DFT results

| formula | system | functional | remark | log10 of the rate of crossing the barrier in s⁻¹ (from the gas at 1 Torr, per free site, 100 °C) | log10 of the rate of crossing the barrier in s⁻¹ (from the gas at 1 Torr, per free site, 200 °C) | log10 of the rate of crossing the barrier in s⁻¹ (from the gas at 1 Torr, per free site, 300 °C) | log10 of the rate of crossing the barrier in s⁻¹ (from the gas at 1 Torr, per free site, 400 °C) | log10 of the rate constant of crossing the barrier in s⁻¹ (from the adsorbed state, 100 °C) | log10 of the rate constant of crossing the barrier in s⁻¹ (from the adsorbed state, 200 °C) |
|---|---|---|---|---|---|---|---|---|---|
| α-cristobalite SiO2(101) with 4.9 single silanols per nm² | reaction O-H* + AlH3(NMe3) → O-AlH2(NMe3)* + H2 (first ligand exchange), 1.63 nm² cell | transition-state theory on r²SCAN+rVV10 | this method missed its lab check on barriers | 3.9 | 3.1 | 2.6 | 2.3 | 6.1 | 7.4 |
| H-terminated Ge(100)-(2×1) with one H per dimer atom | reaction Ge-H* + TiCl4 → Ge-Cl* + TiHCl3 (ligand's swap with surface hydrogen), 1.28 nm² cell | transition-state theory on HSE06-D3(BJ)//r²SCAN+rVV10 with a ωB97M-V cluster correction | not checked against measurements; the products lie above the transition state | -7.0 | -5.2 | -4.1 | -3.2 | -3.1 | 0.1 |